Relaxed structures from a DFT study of C on As's site at the Al core of the 30° Shockley partial in AlAs (F-43m)

They can include metastable forms and reference structures, such as a clean host or a free molecule. Learned potentials proposed many of the starting structures, and made any amorphous part.

The defect in the dipole's cell (Al288As287C, charge +1), relaxed in r2SCAN:
576
Lattice="21.4726 -19.6914 0.9582 20.3661 19.6914 -0.876 0 0 16.0645" pbc="T T T"
As 12.513 9.422 -0.376
Al 14.847 10.241 -0.258
Al 28.781 10.216 -0.319
As 17.221 6.144 -0.205
As 24.194 6.133 -0.173
Al 19.547 6.953 -0.172
Al 26.505 6.952 -0.221
As 19.517 9.411 -0.191
As 26.47 9.405 -0.236
Al 21.839 10.223 -0.185
As 14.868 12.714 -0.238
As 21.838 12.682 -0.154
Al 17.206 13.52 -0.164
Al 24.153 13.495 -0.183
As 21.955 2.857 -0.09
Al 17.293 3.689 -0.135
Al 24.263 3.679 -0.111
As 17.259 15.985 -0.078
As 24.172 15.955 -0.109
Al 19.598 16.811 -0.053
Al 15.242 0.417 0.041
Al 22.082 0.403 0.03
Al 29.027 0.482 0.035
Al 31.286 3.694 0.02
As 12.997 -0.461 0.127
Al 26.921 -2.865 0.246
Al 13.019 -2.926 0.28
As 29.338 -6.951 0.388
As 31.676 -3.602 0.388
Al 10.748 -6.313 0.461
Al 31.665 -6.099 0.483
As 10.782 -3.901 0.467
As 8.409 -7.03 0.586
Al 6.106 -2.906 0.705
Al 34.006 -2.799 0.794
As 6.15 -0.432 0.845
Al 3.911 0.443 0.948
As 41.225 -0.413 1.053
As 34.175 -0.302 1.12
Al 38.915 0.425 1.117
As 4.232 2.886 1.2
Al 6.594 3.685 1.269
As 6.652 6.146 1.372
Al 34.169 3.668 1.504
As 34.541 6.126 1.506
Al 32.237 1.108 1.633
C 32.262 3.041 1.636
Al 8.999 6.933 1.554
Al 11.346 10.263 1.61
As 11.442 2.82 1.665
As 13.709 6.141 1.709
Al 29.979 7 1.668
As 29.947 9.444 1.676
As 9.598 -0.616 1.754
Al 13.767 3.681 1.786
Al 27.712 3.693 1.846
As 20.713 6.135 1.845
As 27.673 6.151 1.774
Al 23.031 6.948 1.836
Al 16.041 6.958 1.788
As 16.022 9.421 1.758
As 22.997 9.405 1.82
Al 18.353 10.231 1.813
Al 25.313 10.216 1.782
As 18.365 12.693 1.841
As 25.302 12.672 1.81
As 18.468 2.864 1.896
As 25.417 2.861 1.903
Al 20.787 3.678 1.911
Al 20.691 13.51 1.862
As 20.739 15.971 1.941
Al 23.06 16.803 1.925
As 23.248 -0.426 2.048
Al 25.541 0.409 2.032
As 16.315 -0.413 2.103
As 30.284 -0.3 2.051
Al 11.788 0.404 2.054
Al 18.62 0.411 2.058
As 18.73 -16.81 2.197
Al 21.056 -15.983 2.159
As 21.135 -13.523 2.241
As 21.081 -3.696 2.184
Al 16.443 -2.871 2.21
Al 23.397 -2.879 2.191
Al 16.483 -12.73 2.301
Al 23.462 -12.704 2.251
As 16.513 -10.265 2.327
As 23.494 -10.24 2.281
Al 18.828 -9.437 2.283
Al 25.824 -9.42 2.327
As 18.818 -6.976 2.267
As 25.83 -6.951 2.301
Al 14.185 -6.167 2.349
Al 21.135 -6.155 2.252
As 14.145 -3.707 2.307
As 28.147 -3.638 2.288
Al 30.483 -2.782 2.349
Al 28.16 -6.119 2.374
Al 9.567 -3.019 2.393
As 30.495 -10.278 2.47
Al 11.898 -9.451 2.463
As 11.884 -7.004 2.494
As 32.837 -6.945 2.518
Al 7.247 -6.216 2.607
Al 35.17 -6.128 2.712
As 7.257 -3.763 2.663
Al 7.498 0.412 2.734
As 35.203 -3.646 2.794
Al 37.567 -2.867 2.89
As 2.832 -0.423 2.958
Al 0.541 0.423 3.005
As 37.703 -0.404 3.095
Al 35.408 0.474 3.211
As 7.817 2.823 3.263
Al 31.308 3.664 3.319
As 35.564 2.921 3.394
Al 33.422 6.986 3.519
Al 10.188 3.59 3.606
As 10.181 6.076 3.591
As 31.138 6.126 3.613
As 12.513 9.418 3.641
Al 12.512 6.94 3.695
Al 28.787 10.238 3.696
As 14.949 2.859 3.834
As 28.96 2.915 3.794
As 17.215 6.138 3.812
As 24.199 6.137 3.844
Al 19.543 6.951 3.846
Al 26.511 6.955 3.785
As 19.517 9.412 3.825
As 26.477 9.412 3.78
Al 14.846 10.241 3.751
Al 21.84 10.227 3.832
As 14.865 12.712 3.764
Al 17.203 13.515 3.847
Al 24.166 13.508 3.834
As 21.961 2.859 3.931
Al 17.282 3.678 3.885
Al 24.269 3.681 3.912
As 21.847 12.69 3.861
As 17.256 15.976 3.925
As 24.216 15.974 3.906
As 26.701 -0.413 4.048
Al 28.968 0.478 3.978
Al 19.588 16.806 3.957
As 19.803 -0.418 4.063
Al 15.091 0.41 4.078
Al 22.101 0.405 4.052
As 22.209 -16.809 4.156
Al 17.536 -15.979 4.193
Al 24.544 -15.983 4.171
As 17.612 -3.698 4.214
As 24.584 -3.692 4.218
Al 19.918 -2.874 4.184
As 12.752 -0.428 4.19
As 17.65 -13.524 4.292
As 24.621 -13.524 4.261
Al 19.97 -12.705 4.254
Al 26.956 -12.711 4.327
As 19.996 -10.245 4.287
As 26.993 -10.245 4.346
Al 15.372 -9.436 4.346
Al 22.318 -9.427 4.284
As 15.356 -6.981 4.339
As 22.308 -6.967 4.267
Al 17.663 -6.155 4.277
Al 24.632 -6.152 4.293
Al 12.961 -2.883 4.3
Al 26.904 -2.861 4.258
As 13.069 -10.263 4.436
As 29.341 -6.95 4.404
As 31.699 -3.602 4.408
Al 29.327 -9.429 4.452
Al 10.693 -6.15 4.486
Al 31.668 -6.092 4.495
As 10.648 -3.658 4.498
As 8.4 -7 4.605
Al 6.176 -2.905 4.717
Al 34.051 -2.814 4.829
As 6.427 -0.437 4.812
Al 4.084 0.411 4.934
As 41.202 -0.42 5.059
Al 38.911 0.425 5.107
As 34.196 -0.37 5.187
As 4.258 2.869 5.205
Al 6.609 3.674 5.268
As 6.659 6.139 5.375
As 32.212 3.02 5.533
Al 34.524 3.743 5.484
As 34.579 6.196 5.521
Al 9.001 6.933 5.563
Al 29.981 6.955 5.636
Al 11.345 10.263 5.625
As 11.398 2.789 5.706
As 13.697 6.122 5.73
As 29.954 9.412 5.67
Al 13.744 3.655 5.812
Al 27.778 3.688 5.821
As 27.676 6.141 5.784
Al 16.032 6.95 5.804
As 16.017 9.415 5.771
As 22.996 9.404 5.837
Al 18.349 10.229 5.829
Al 25.312 10.212 5.797
As 25.297 12.667 5.831
As 18.471 2.864 5.91
As 25.462 2.865 5.91
Al 20.789 3.679 5.926
As 20.715 6.135 5.86
Al 23.033 6.947 5.851
As 18.363 12.692 5.855
Al 20.689 13.511 5.875
As 20.738 15.973 5.949
Al 23.061 16.808 5.928
As 30.082 -0.428 5.968
Al 18.63 0.41 6.045
As 16.332 -0.42 6.058
As 23.258 -0.419 6.079
Al 25.557 0.412 6.056
As 18.703 -16.807 6.182
Al 21.035 -15.984 6.163
As 21.084 -3.69 6.206
Al 16.443 -2.877 6.21
Al 23.4 -2.874 6.209
As 21.128 -13.526 6.252
Al 16.516 -12.689 6.319
Al 23.453 -12.704 6.266
As 16.53 -10.234 6.35
As 23.485 -10.245 6.295
Al 18.843 -9.421 6.302
Al 25.813 -9.434 6.343
As 18.824 -6.963 6.289
As 25.81 -6.972 6.315
Al 14.188 -6.174 6.346
Al 21.14 -6.149 6.271
As 14.145 -3.716 6.284
As 28.097 -3.694 6.298
Al 30.414 -2.833 6.336
Al 11.66 0.389 6.273
Al 32.214 0.698 6.285
Al 11.897 -9.461 6.439
As 11.886 -7.013 6.438
Al 28.136 -6.153 6.388
As 30.495 -10.279 6.482
As 32.839 -6.947 6.531
Al 7.242 -6.228 6.639
Al 9.539 -3.015 6.632
Al 35.182 -6.159 6.731
As 7.234 -3.779 6.719
As 35.242 -3.697 6.81
Al 37.595 -2.884 6.908
As 2.853 -0.414 6.909
Al 0.551 0.422 6.981
Al 7.364 0.435 6.955
As 37.806 -0.429 7.111
Al 35.513 0.385 7.182
As 9.54 -0.608 7.254
As 7.775 2.857 7.3
As 35.656 2.857 7.446
Al 33.434 7.02 7.541
Al 10.163 3.607 7.636
Al 31.158 3.81 7.635
As 10.171 6.087 7.609
As 31.117 6.243 7.665
Al 12.507 6.941 7.711
As 12.512 9.418 7.655
Al 28.79 10.2 7.703
As 14.973 2.861 7.848
As 28.905 2.86 7.844
As 17.221 6.147 7.828
Al 26.513 6.946 7.799
As 19.516 9.413 7.842
As 26.475 9.399 7.794
Al 14.849 10.232 7.772
Al 21.838 10.224 7.849
As 14.873 12.698 7.789
As 21.968 2.858 7.943
Al 17.295 3.69 7.9
Al 24.283 3.674 7.914
As 24.201 6.13 7.858
Al 19.548 6.954 7.861
As 21.835 12.683 7.879
Al 17.208 13.511 7.869
Al 24.151 13.496 7.851
As 24.168 15.956 7.924
Al 29.006 0.391 8.015
As 17.269 15.973 7.954
Al 19.605 16.808 7.978
As 19.775 -0.411 8.085
As 26.709 -0.423 8.086
Al 15.243 0.417 8.075
Al 22.087 0.404 8.073
As 22.206 -16.809 8.156
Al 17.591 -15.989 8.229
Al 24.545 -15.987 8.173
As 17.597 -3.685 8.233
As 24.58 -3.698 8.236
Al 19.908 -2.867 8.2
As 12.997 -0.461 8.16
As 17.666 -13.528 8.307
As 24.622 -13.527 8.267
Al 19.981 -12.705 8.272
Al 26.96 -12.722 8.337
As 20.003 -10.244 8.304
Al 22.322 -9.428 8.303
As 22.31 -6.968 8.285
Al 24.632 -6.155 8.31
Al 17.657 -6.144 8.295
Al 13.019 -2.926 8.312
Al 26.898 -2.871 8.272
As 26.994 -10.253 8.36
Al 15.37 -9.416 8.364
As 15.344 -6.961 8.359
As 29.343 -6.955 8.416
As 31.704 -3.593 8.401
As 13.056 -10.22 8.453
Al 29.328 -9.434 8.468
Al 10.749 -6.315 8.493
Al 31.67 -6.087 8.505
As 10.782 -3.902 8.5
As 8.412 -7.042 8.616
Al 6.104 -2.909 8.739
Al 34.081 -2.859 8.818
As 6.144 -0.433 8.877
Al 32.29 0.692 8.893
Al 3.904 0.441 8.979
As 41.261 -0.419 9.083
Al 38.961 0.416 9.138
As 34.417 -0.445 9.218
As 4.222 2.886 9.23
Al 6.587 3.683 9.3
As 6.648 6.145 9.404
Al 34.57 3.77 9.472
As 34.599 6.211 9.527
Al 8.996 6.93 9.586
Al 11.343 10.26 9.641
As 11.44 2.819 9.697
As 32.282 3.015 9.668
As 13.707 6.14 9.742
Al 29.967 6.996 9.699
As 29.95 9.44 9.714
As 9.594 -0.618 9.787
Al 13.765 3.68 9.818
Al 27.738 3.687 9.842
As 27.673 6.142 9.806
Al 16.04 6.958 9.822
As 16.021 9.42 9.795
Al 18.351 10.23 9.848
Al 25.318 10.212 9.813
As 25.304 12.669 9.842
As 18.476 2.866 9.93
As 25.439 2.859 9.938
Al 20.799 3.679 9.944
As 20.718 6.135 9.877
Al 23.038 6.945 9.867
As 23.001 9.403 9.852
As 18.364 12.692 9.878
Al 20.689 13.51 9.897
As 30.309 -0.354 10.028
As 20.736 15.971 9.98
Al 23.058 16.803 9.96
As 16.317 -0.411 10.137
As 23.262 -0.421 10.096
Al 11.786 0.402 10.086
Al 18.623 0.413 10.094
Al 25.562 0.405 10.076
As 18.746 -16.814 10.219
Al 21.066 -15.985 10.188
As 21.084 -3.689 10.218
Al 16.445 -2.869 10.244
Al 23.399 -2.875 10.224
As 21.139 -13.525 10.271
Al 16.538 -12.679 10.328
Al 23.464 -12.706 10.283
As 23.493 -10.244 10.313
Al 18.849 -9.416 10.315
As 18.827 -6.959 10.3
As 25.821 -6.963 10.331
Al 21.142 -6.146 10.284
As 14.146 -3.705 10.34
As 28.128 -3.67 10.306
Al 30.451 -2.798 10.335
As 16.537 -10.227 10.359
Al 25.821 -9.428 10.357
Al 14.186 -6.165 10.381
Al 28.15 -6.138 10.398
Al 9.566 -3.021 10.425
As 30.493 -10.281 10.501
Al 11.902 -9.453 10.494
As 11.885 -7.005 10.527
As 32.836 -6.949 10.545
Al 7.251 -6.228 10.639
As 7.258 -3.771 10.695
Al 35.182 -6.172 10.752
As 35.238 -3.709 10.833
Al 7.494 0.412 10.766
Al 37.589 -2.884 10.928
As 2.834 -0.423 10.997
Al 0.544 0.423 11.05
As 37.811 -0.426 11.143
Al 35.545 0.458 11.194
As 7.813 2.823 11.294
As 35.672 2.904 11.465
Al 10.186 3.59 11.638
As 10.179 6.075 11.624
Al 33.449 6.989 11.563
Al 31.141 3.768 11.716
As 31.132 6.204 11.695
Al 12.51 6.94 11.727
As 12.511 9.419 11.674
Al 28.794 10.223 11.742
As 17.215 6.138 11.845
Al 26.516 6.952 11.822
As 26.481 9.408 11.814
Al 14.847 10.235 11.794
As 14.866 12.704 11.819
As 14.95 2.859 11.865
As 28.881 2.887 11.875
Al 17.284 3.679 11.916
Al 24.29 3.68 11.948
As 24.205 6.135 11.879
Al 19.543 6.951 11.877
As 19.518 9.412 11.858
Al 21.841 10.226 11.863
As 21.848 12.689 11.894
Al 17.203 13.511 11.888
Al 24.167 13.507 11.865
As 24.216 15.973 11.939
Al 29.058 0.446 11.987
As 21.977 2.862 11.967
As 17.255 15.973 11.977
Al 19.589 16.804 12
As 19.81 -0.415 12.099
As 26.766 -0.416 12.092
Al 15.089 0.41 12.11
Al 22.11 0.407 12.091
As 22.203 -16.808 12.198
Al 24.54 -15.984 12.207
As 17.615 -3.693 12.248
Al 19.921 -2.871 12.219
As 12.751 -0.428 12.222
Al 17.618 -15.975 12.252
As 17.672 -13.516 12.325
As 24.62 -13.524 12.295
Al 19.988 -12.697 12.289
As 20.005 -10.237 12.32
Al 22.326 -9.422 12.318
As 22.314 -6.961 12.3
Al 17.667 -6.15 12.311
Al 24.638 -6.15 12.324
As 24.591 -3.689 12.25
Al 12.96 -2.884 12.332
Al 26.915 -2.87 12.279
Al 26.955 -12.712 12.361
As 26.992 -10.245 12.379
Al 15.379 -9.429 12.38
As 15.358 -6.975 12.373
As 29.34 -6.953 12.432
As 31.689 -3.604 12.417
As 13.074 -10.261 12.469
Al 29.327 -9.432 12.485
Al 10.694 -6.153 12.519
Al 31.668 -6.098 12.522
As 10.648 -3.661 12.53
As 8.404 -7.012 12.642
Al 6.176 -2.907 12.748
Al 34.051 -2.883 12.827
As 6.428 -0.438 12.845
Al 4.085 0.411 12.971
As 41.214 -0.423 13.115
As 34.33 -0.422 13.158
Al 38.931 0.429 13.173
As 4.258 2.869 13.24
Al 6.609 3.675 13.301
As 6.659 6.141 13.409
Al 34.585 3.76 13.518
Al 32.269 0.684 13.595
As 34.586 6.205 13.565
Al 9.002 6.934 13.596
As 11.398 2.79 13.737
Al 29.985 6.951 13.743
As 29.957 9.408 13.734
Al 11.345 10.265 13.658
As 32.26 3.052 13.8
Al 13.744 3.656 13.843
As 13.697 6.123 13.761
As 27.675 6.148 13.831
Al 16.033 6.948 13.839
As 16.019 9.413 13.811
Al 25.311 10.212 13.829
As 18.471 2.864 13.94
Al 27.769 3.701 13.91
As 20.715 6.135 13.891
Al 23.032 6.948 13.882
As 22.996 9.404 13.867
Al 18.35 10.227 13.863
As 18.365 12.691 13.893
As 25.298 12.666 13.862
Al 20.691 13.509 13.91
As 25.465 2.864 13.969
Al 20.789 3.68 13.954
As 20.741 15.972 13.988
Al 23.063 16.808 13.963
As 16.33 -0.421 14.089
As 23.284 -0.415 14.113
As 30.194 -0.399 14.092
Al 18.626 0.411 14.076
Al 25.592 0.412 14.089
Al 21.046 -15.981 14.22
As 21.092 -3.686 14.24
Al 16.442 -2.877 14.243
Al 23.41 -2.871 14.243
As 18.716 -16.805 14.267
As 21.132 -13.522 14.293
Al 16.529 -12.685 14.35
Al 23.457 -12.7 14.302
As 23.489 -10.239 14.33
Al 18.848 -9.418 14.334
As 18.828 -6.96 14.322
As 25.818 -6.962 14.349
Al 21.145 -6.145 14.304
As 14.144 -3.717 14.317
As 28.116 -3.677 14.327
Al 11.66 0.39 14.305
As 16.534 -10.231 14.382
Al 25.818 -9.427 14.377
Al 14.188 -6.175 14.381
Al 28.147 -6.145 14.418
Al 30.448 -2.856 14.374
As 30.495 -10.276 14.516
Al 11.899 -9.464 14.477
As 11.886 -7.016 14.472
As 32.834 -6.941 14.566
Al 7.242 -6.226 14.669
As 7.235 -3.778 14.75
Al 9.54 -3.015 14.663
Al 35.173 -6.144 14.775
As 35.21 -3.665 14.867
Al 37.572 -2.876 14.947
As 2.856 -0.415 14.949
Al 0.555 0.422 15.032
Al 7.368 0.436 14.986
As 37.738 -0.412 15.156
Al 35.471 0.497 15.234
As 9.542 -0.608 15.286
As 7.779 2.858 15.331
As 35.58 2.924 15.564
As 10.173 6.089 15.641
Al 33.425 7.012 15.604
Al 10.166 3.609 15.667
As 31.143 6.144 15.742
Al 12.509 6.944 15.743
As 14.972 2.861 15.879
As 28.949 2.916 15.934
As 19.772 -0.414 16.112
As 26.756 -0.413 16.122
As 22.216 -16.81 16.205
Al 24.553 -15.985 16.212
Al 19.907 -2.87 16.232
Al 17.551 -15.979 16.297
As 17.657 -13.524 16.347
As 24.625 -13.525 16.303
Al 19.976 -12.703 16.31
As 20.001 -10.244 16.338
Al 22.323 -9.424 16.337
As 22.316 -6.964 16.318
Al 17.654 -6.148 16.328
Al 24.64 -6.148 16.344
As 17.596 -3.689 16.265
As 24.597 -3.687 16.27
Al 26.962 -12.719 16.372
As 26.994 -10.249 16.394
Al 15.366 -9.425 16.4
As 15.342 -6.968 16.392
As 13.052 -10.229 16.488
Al 29.327 -9.432 16.503
